* LaSnS (P4/nmm), 119Sn Mössbauer spectroscopy: r²SCAN+rVV10 isomer shift against CaSnO3 or SnO2 (Sn) 2.12 mm/s, quadrupole splitting (Sn) 1.68 mm/s, field gradient Vzz (Sn) -20.2 ×10²¹ V/m², field gradient's asymmetry (Sn) 0.00
* Ba2Pd6SnAs (R-3m), 119Sn Mössbauer spectroscopy: r2SCAN isomer shift against CaSnO3 or SnO2 (Sn) 1.58 mm/s, quadrupole splitting (Sn) 1.87 mm/s, field gradient Vzz (Sn) -22.6 ×10²¹ V/m², field gradient's asymmetry (Sn) 0.00
* MgPt9Sn2 (P4/mmm), 119Sn Mössbauer spectrum: r2SCAN isomer shift against CaSnO3 or SnO2 (Sn) 1.46 mm/s, quadrupole splitting (Sn) -0.08 mm/s, field gradient Vzz (Sn) 0.99 ×10²¹ V/m², field gradient's asymmetry (Sn) 0.00
* Sr6Au5Sn (Immm), 119Sn Mössbauer spectroscopy: r2SCAN isomer shift against CaSnO3 or SnO2 (Sn) 2.09 mm/s, quadrupole splitting (Sn) 0.72 mm/s, field gradient Vzz (Sn) -7.77 ×10²¹ V/m², field gradient's asymmetry (Sn) 0.84